First-principles data

Calculations on the reaction P (adatom) + As (top layer) → P (top layer) + As (adatom) (an adatom's exchange into the top layer) on clean Si(001)-(2×1) with its surface layer replaced by As (2.36 nm² cell) with r2SCAN+rVV10 (remark: not checked against measurements) yield an activation energy of 0.85 eV and a barrier for the reverse reaction of 0.09 eV.
Calculations on a free-standing (100) film of 7 cation layers cut from body-centred tetragonal (P42/mnm) AlN (indexed on a 5.3 × 5.3 × 3.1 Å cell, bare) with one-shot HSE06 on r2SCAN+rVV10 orbitals and geometries (remark: not checked against measurements) yield a surface energy per unit area (mean of both faces) of 1.67 J m-2, a relative energy (bulk P63mc wurtzite taken as zero) of 309.8 meV per cation and an energy of the crystal that it was cut from relative to the bulk wurtzite (P63mc) phase of 66.6 meV per cation.
Calculations on a Ga atom (bonded to 4 O; 2.69 Å from the defect) at interstitial H (charge -1; as a hydroxyl; nearest metals Ga at 2.4 Å, In at 2.7 Å, Ga at 2.7 Å, In at 2.9 Å and Ga at 3.2 Å) in a-InGaZnO$_4$ (cooling rate 3 K/ps) with r2SCAN (remark: not checked against measurements; a learned potential made the glass; it may ionize in a larger cell; metals trap two of the electrons, and in HSE06 such forms are almost never as stable as charge +1; without the cell's charged background, about 0.2 eV higher per unit of positive charge; with the core hole its sign may differ) yield an initial-state ΔBE(Ga 1s) vs. the Ga mean in the defect-free film of 0.10 eV and a ΔE$_B$(Ga 1s, initial state) with respect to the same site in the defect-free cell of 0.07 eV.
Calculations on gaseous MgF(OH) (name: fluoro(hydroxo)magnesium) with B2GP-PLYP-D3(BJ)//ωB97X-D3(BJ) (remark: not checked against measurements) yield a first vertical ionization energy of 11.32 eV, an AIE of 10.84 eV, a vertical electron affinity of 0.13 eV, an electron affinity (adiabatic) of 0.49 eV and an anion vertical detachment energy of 1.08 eV.